## Mg4MnSTe4 (I-4)
mBEEF results
net moment: 0.50 μB/atom

## CuNi₃Pt₄ (No. 123), +3% [001] uniaxial strain, lateral dimensions fixed
LDA results
net moment: 0.37 μB/atom

## W3VSe8 (P-6m2), +0.8% biaxial strain in the (10-10) plane
HSE06+D3(BJ) results
net moment: 0.08 μB/atom

## PbS₃V (No. 36), ferromagnetic (001) planes stacked antiferromagnetically
HSE06 results
net moment: 0.00 μB/atom

## NiO₃Se (No. 62), -1.5% biaxial strain parallel to (001)
PBEsol results
remark: not the ground state
net moment: 0.40 μB/atom

## CoN₂O₈Sr₂ (No. 12)
optPBE-vdW results
net moment: 0.23 μB/atom

## RhCuF6 (C2/m), C2/m order with 33% unlike pairs
HSE06 results
net moment: 0.25 μB/atom

## Co₂Pt₅Zr (No. 139), ferromagnetic (001) planes stacked antiferromagnetically
PBEsol results
net moment: 0.00 μB/atom

## Hf4Fe2IrRh (P4/mmm)
r²SCAN results
net moment: 0.25 μB/atom

## Cl₄Li₂Mn (No. 82), uud spin arrangement
DD-r²SCANH results
net moment: 0.24 μB/atom

## alpha-O₄Sr₂V (No. 139)
PBEsol results
net moment: 0.11 μB/atom

## Cl₃MnRb (No. 127), parallel spins
r²SCAN results
net moment: 1.00 μB/atom